Simulation summary

With mTASK, we obtain for TaFe (Pm-3m) (↑↑↓↓ spin order) a density of states within about 0.4 eV of the Fermi level of 0.849 states/eV per atom and a largest spin moment on one atom of 2.190 μB.